Calculated properties

IrAl3(010) (C2/m), 5.8 Å thin film; LDA; calculated energy band gap 0.00 eV
A15 Ta3Sn, neutral tantalum on the tin site, Sn-rich environment, 32 atoms per supercell; LDA; E_form -0.13 eV
Hf2TaS5Se (Cm), atomically thin sheet, 1L nanosheet; PBE+D3(BJ); avg. NN distance r_NN 2.511 Å; vertical distance between the top and bottom atoms 3.188 Å; a-axis length 3.524 Å; b-axis length 18.37 Å
antimony trisulfide (R-3m); PBE+D3; calculated smallest valence-to-conduction band gap at the same k-point 0.260 eV [measured: Sb2S3 (Pnma): smallest direct gap 1.72 eV (single crystal, optical absorption)]
cesium hexafluorosilicate (Fm-3m), germanium incorporated on the silicon sublattice, 1/4 substitution; r²SCAN; a-axis length 8.909 Å; average of the 6 shortest interatomic distances from the doping site 1.807 Å; relative change in volume per atom 0.799 %
ZrNiSi2(100) (Pmn21), 7.7 Å thin film; GGA-PBEsol; near-Fermi-level density of states (DOS, window half-width ≈ 0.2 eV) 0.359 states/eV per atom
HfNbIr2O8 (C2/m), nitrogen incorporated on the oxygen sublattice (next to 1 Hf and 2 Ir), 12.5% N substitution; GGA-PBE; a-axis length 9.418 Å; b-axis length 6.374 Å; c 4.720 Å; average of the 3 shortest interatomic distances from the doping site 2.031 Å; relative change in volume per atom 0.866 %
merenskyite (palladium ditelluride), (10-10) facet, 17.7 Å thin film; RPBE; electron work function 4.62 eV
Sn3S2Se4 (Cm), atomically thin sheet, 2L; LDA (remark: doubtful); conduction band minimum below the vacuum level 5.29 eV
fcc iridium (Fm-3m), neutral iridium vacancy, 27 atoms/cell; r²SCAN; near-Fermi-level density of states (DOS, window half-width ≈ 0.4 eV) 0.976 states/eV per atom
kyanite (Al2SiO5) (P-1), cadmium incorporated on the aluminum sublattice (site 3 of 4), 1/8 substitution; GGA-PBEsol; substitutional energy 7.71 eV
HfZrN (Cmmm); GGA-PBE; average volume per atom 15.8 Å3/atom
sodium molybdate (Fd-3m), tantalum incorporated on the molybdenum sublattice, 1/8 substitution; r²SCAN; net magnetic moment of the simulation cell (spin only) 1 μB; maximum spin magnetic moment on a single atom 0.202 μB
Mo3CoB3 (Cmcm), palladium incorporated on the cobalt sublattice, 1/6 substitution; LDA; near-Fermi-level density of states (DOS, window half-width ≈ 0.4 eV) 0.456 states/eV per atom
Pt2Mo-type VNi2 (Immm); revPBE; near-Fermi-level density of states (DOS, window half-width ≈ 0.2 eV) 0.854 states/eV per atom; ⟨v_F⟩ 3.485 10⁵ m/s
orthorhombic dicalcium stannide; HSE; calculated E_gap (HOMO-LUMO) 0.024 eV